Simulation summary

- Ca<sub>2</sub>Fe<sub>2</sub>O<sub>5</sub> in Pnma, no. 62: HSE06+D3 C<sub>33</sub> 241 GPa, C<sub>44</sub> 72.3 GPa, C<sub>66</sub> 69.0 GPa